Computed values

Q: What does r2SCAN+rVV10 give for As<sub>2</sub>CaRa (No. 187)?
A: The energy of formation is -1.21 eV/atom.

Task: estimate the r2SCAN meta-GGA result for O<sub>2</sub>Rb<sub>2</sub>SSn (No. 63).
Answer: energy of formation -1.61 eV/atom

Q: What does r2SCAN meta-GGA give for VMo2Rh3 (Cmmm)?
A: The energy of formation is -0.25 eV/atom.

Task: estimate the r2SCAN meta-GGA result for Cu7Ag3 (P4/mmm).
Answer: energy of formation 0.05 eV/atom

Task: estimate the r2SCAN meta-GGA result for CaMgPt2P2 (Pmc21).
Answer: energy of formation -1.08 eV/atom

Q: What does r2SCAN meta-GGA give for Cu<sub>2</sub>SrZn<sub>10</sub> (No. 69)?
A: The energy of formation is -0.14 eV/atom.

Q: What does r2SCAN meta-GGA give for In<sub>5</sub>NbTi<sub>6</sub> (No. 65)?
A: The energy of formation is -0.21 eV/atom.

Q: What does r2SCAN+rVV10 give for BiIn2AlSe6 (C2/c)?
A: The energy of formation is -0.63 eV/atom.

Task: estimate the r2SCAN meta-GGA result for Ca<sub>3</sub>Ru<sub>2</sub>O<sub>7</sub> (bilayer calcium ruthenate) (No. 13).
Answer: energy of formation -2.24 eV/atom

Task: estimate the r2SCAN meta-GGA result for GeLi<sub>4</sub>O<sub>6</sub>Rh (No. 5).
Answer: energy of formation -1.86 eV/atom

Task: estimate the r2SCAN+U+rVV10 result for Ca3NiCl8 (R-3m).
Answer: energy of formation -2.25 eV/atom

Task: estimate the r2SCAN meta-GGA result for Hf<sub>4</sub>Ir<sub>3</sub>Nb (No. 139).
Answer: energy of formation -0.80 eV/atom

Task: estimate the r2SCAN meta-GGA result for CrFe<sub>2</sub>Mn<sub>5</sub> (No. 139).
Answer: energy of formation 0.04 eV/atom

Q: What does r2SCAN meta-GGA give for AgCu<sub>7</sub> (No. 65)?
A: The energy of formation is 0.06 eV/atom.

Task: estimate the r2SCAN meta-GGA result for Al<sub>2</sub>Ge<sub>4</sub>Y<sub>3</sub> (No. 2).
Answer: energy of formation -0.63 eV/atom

Task: estimate the r2SCAN meta-GGA result for Al<sub>4</sub>Ga<sub>5</sub>Zn (No. 12).
Answer: energy of formation 0.11 eV/atom

Q: What does r2SCAN+rVV10 give for CaGaLa<sub>2</sub>N (No. 123)?
A: The energy of formation is -0.95 eV/atom.

Q: What does r2SCAN meta-GGA give for ScPdIn2 (Cmcm)?
A: The energy of formation is -0.64 eV/atom.

Task: estimate the r2SCAN+rVV10 result for Cs<sub>2</sub>GeNaSb<sub>2</sub> (No. 72).
Answer: energy of formation -0.47 eV/atom

Q: What does r2SCAN meta-GGA give for C<sub>3</sub>P<sub>3</sub>Ta<sub>4</sub>Zr<sub>2</sub> (No. 15)?
A: The energy of formation is -1.00 eV/atom.

Q: What does r2SCAN+rVV10 give for RbInI4 (R3c)?
A: The energy of formation is -1.02 eV/atom.

Q: What does r2SCAN meta-GGA give for Ba<sub>2</sub>NbO<sub>6</sub>Ru (No. 225)?
A: The energy of formation is -2.69 eV/atom.

Q: What does r2SCAN meta-GGA give for Co<sub>3</sub>Pt<sub>5</sub> (No. 123)?
A: The energy of formation is -0.15 eV/atom.

Q: What does r2SCAN+U give for KTl2Cu2F7 (I4/mmm)?
A: The energy of formation is -2.12 eV/atom.